r²SCAN + transition-state theory run on an O vacancy holding two H in amorphous In-Ga-Zn oxide (In:Ga:Zn = 1:4:1), mean over sites (remark: a learned potential made the glass; not checked against measurements) finished: log₁₀ Γ (Γ in s⁻¹), minimum-barrier H hop between metal sites, charge 0, T = 100 °C = 1.3, log₁₀ Γ (Γ in s⁻¹), minimum-barrier H hop between metal sites, charge 0, T = 250 °C = 4.6, log₁₀ Γ (Γ in s⁻¹), minimum-barrier H hop between metal sites, charge 0, T = 400 °C = 6.5